Computed values

Eu3BN3 (P4/mmm) / HSE06 / calculated energy gap for one spin direction: 2.38 eV
CrCoPt$_2$ (#123) / r²SCAN / C$_{abs}$/V of a small sphere in water (400–700 nm): 9.8 μm²/μm³ / C$_{abs}$/V of a small sphere in water (700–1350 nm): 3.0 μm²/μm³
Sr$_7$Mn$_4$O$_{15}$ (#14) / r²SCAN+U / elastic tensor component C$_{46}$: 2.2 GPa
AcBiPa2O8 (Pmmm) / r²SCAN / average net Bader charge per Bi atom: 2.04 e / average net Bader charge per Ac atom: 2.28 e / average net Bader charge per Pa atom: 2.97 e / average net Bader charge per O atom: -1.28 e